{"compound": "bare RuAl(110)", "system": "surface Ru atom (bonded to 6 Al and 4 Ru, and to I of the adsorbate; 0.1 Å above the adsorbate-free surface's top heavy atom; one of 6 alike) beside intact adsorbed HfI4, coverage 1.00 per nm²", "method": "PBEsol ΔSCF on r2SCAN+rVV10 geometries", "remark": "its lab check passed, but had no case like this; partly dissociated, with a bond stretched by over 18%", "XPS chemical shift of Ru 3d5/2 from the substrate component [eV]": -0.09}
{"compound": "Ir(111)-(2×2) with 0.25 ML of O in fcc sites", "system": "Ru atom (bonded to H and 10 C) of intact adsorbed RuCp2, coverage 0.98 × 10¹⁴ cm⁻²", "method": "r2SCAN ΔSCF on r2SCAN+rVV10 geometries", "remark": "not checked against measurements; partly dissociated, with a bond stretched by over 18%; less sure for a transition metal in a compound", "core-level Ru 3d5/2 binding-energy shift (relative to Ru bonded to 10 C in gaseous RuCp2, after adding the adsorbate-free surface's work function) [eV]": 0.75, "initial-state part of the Ru 3d5/2 shift (relative to Ru bonded to 10 C in gaseous RuCp2, after adding the adsorbate-free surface's work function) [eV]": 2.70, "final-state (screening) part of the Ru 3d5/2 shift (relative to Ru bonded to 10 C in gaseous RuCp2, after adding the adsorbate-free surface's work function) [eV]": -1.95}
{"compound": "pristine RuO2(110)", "system": "surface Ru atom (bonded to 5 O; 1.4 Å below the surface's top heavy atom; one of 6 alike)", "method": "RPBE ΔSCF on r2SCAN+rVV10 geometries", "XPS chemical shift of Ru 3d5/2 from the substrate component [eV]": -0.29}
{"compound": "clean Ru(0001) surface", "system": "Ru atom (bonded to 8 C, and to 3 Ru of the surface) of intact adsorbed (benzene)(1,3-cyclohexadiene)ruthenium, coverage 0.99 × 10¹⁴ cm⁻²", "method": "RPBE ΔSCF on r2SCAN+rVV10 geometries", "remark": "not checked against measurements; partly dissociated, with a bond stretched by over 18%; at best metastable, as a reacted form is lower; less sure for a transition metal in a compound", "core-level Ru 3d5/2 binding-energy shift (relative to Ru bonded to 10 C in gaseous Ru(C6H6)(chd), after adding the adsorbate-free surface's work function) [eV]": -0.40}
{"compound": "bare α-Al2O3(0001)", "system": "Ru atom (bonded to 10 C, and to Al of the surface) of intact adsorbed RuCp2, coverage 0.73 per nm²", "method": "PBEsol ΔSCF on r2SCAN+rVV10 geometries", "remark": "not checked against measurements; less sure for a transition metal in a compound", "core-level Ru 3d5/2 binding-energy shift (relative to Ru bonded to 10 C in gaseous RuCp2) [eV]": 0.48}
{"compound": "clean Mo(110) surface", "system": "Ru atom (bonded to 7 C, and to Mo of the surface) of intact adsorbed tricarbonyl(2,3-dimethylbutadiene)ruthenium, coverage 0.89 × 10¹⁴ cm⁻²", "method": "PBEsol ΔSCF on r2SCAN+rVV10 geometries", "remark": "not checked against measurements; at best metastable, as a reacted form is lower; less sure for a transition metal in a compound", "core-level Ru 3d5/2 binding-energy shift (relative to Ru bonded to 7 C in gaseous Ru(dmbd)(CO)3, after adding the adsorbate-free surface's work function) [eV]": -1.90}
{"compound": "OH-terminated m-HfO2(-111) (terminal OH: 2.3 nm⁻², bridging OH: 2.3 nm⁻²)", "system": "Ru atom (bonded to 7 C) of intact adsorbed tricarbonyl(2,3-dimethylbutadiene)ruthenium, coverage 0.76 × 10¹⁴ cm⁻²", "method": "HSE06 ΔSCF on r2SCAN+rVV10 geometries", "remark": "not checked against measurements; less sure for a transition metal in a compound", "core-level Ru 3d5/2 binding-energy shift (relative to Ru bonded to 7 C in gaseous Ru(dmbd)(CO)3) [eV]": 0.07}
{"compound": "bare Pt(111)", "system": "Ru atom (in C8H10O2Ru; bonded to 6 C, and to Pt of the surface) of the adsorbed product of the step Ru(dmbd)(CO)3 → Ru(dmbd)(CO)2* + CO* (dmbd = 2,3-dimethylbutadiene), coverage 0.94 per nm²", "method": "RPBE ΔSCF on r2SCAN+rVV10 geometries", "remark": "not checked against measurements; the program warned about the relaxation's electronic state; the product may have lower forms; less sure for a transition metal in a compound", "core-level Ru 3d5/2 binding-energy shift (relative to Ru bonded to 7 C in gaseous Ru(dmbd)(CO)3, after adding the adsorbate-free surface's work function) [eV]": -1.46}
{"compound": "silanol-terminated SiO2 (α-cristobalite, (101) face) with 4.9 single ≡Si–OH sites per nm²", "system": "Ru atom (in C8H8O2Ru; bonded to 6 C, and to O of the surface) of the adsorbed product of the step Ru(chd)(CO)3 → Ru(chd)(CO)2* + CO (chd = 1,3-cyclohexadiene), coverage 0.61 × 10¹⁴ cm⁻²", "method": "HSE06 ΔSCF on r2SCAN+rVV10 geometries", "remark": "not checked against measurements; the product may have lower forms; less sure for a transition metal in a compound", "core-level Ru 3d5/2 binding-energy shift (relative to Ru bonded to 7 C in gaseous Ru(chd)(CO)3) [eV]": -0.93}
{"compound": "clean W(110) surface", "system": "Ru atom (bonded to 6 C, and to 3 W of the surface) of intact adsorbed Ru(EtCp)2, coverage 0.88 × 10¹⁴ cm⁻²", "method": "RPBE ΔSCF on r2SCAN+rVV10 geometries", "remark": "not checked against measurements; partly dissociated, with a bond stretched by over 18%; less sure for a transition metal in a compound", "core-level Ru 3d5/2 binding-energy shift (relative to Ru bonded to 10 C in gaseous Ru(EtCp)2, after adding the adsorbate-free surface's work function) [eV]": -0.93}
{"compound": "clean C54-TiSi2(001)", "system": "Ru atom (bonded to 6 C, and to 2 Si and 2 Ti of the surface) of intact adsorbed RuCp2, coverage 0.64 × 10¹⁴ cm⁻²", "method": "RPBE ΔSCF on r2SCAN+rVV10 geometries", "remark": "not checked against measurements; the thin slab distorts; the surface is metastable, as it has a lower form; partly dissociated, with a bond stretched by over 18%; less sure for a transition metal in a compound", "core-level Ru 3d5/2 binding-energy shift (relative to Ru bonded to 10 C in gaseous RuCp2, after adding the adsorbate-free surface's work function) [eV]": -1.91}
{"compound": "bare, unpassivated NiSi(010) (space group No. 62, Pnma setting, b shortest)", "system": "Ru atom (bonded to 4 O, and to Ni of the surface) of intact adsorbed RuO4, coverage 0.89 × 10¹⁴ cm⁻²", "method": "PBEsol ΔSCF on r2SCAN+rVV10 geometries", "remark": "not checked against measurements; the thin slab distorts; the surface is metastable, as it has a lower form; partly dissociated, with a bond stretched by over 18%; at best metastable, as a reacted form is lower; about the mean of a spin-split line; less sure for a transition metal in a compound", "Ru 3d5/2 chemical shift from ruthenium bonded to 4 O in the free RuO4 molecule, vacuum-referenced by adding the adsorbate-free surface's work function [eV]": -9.43}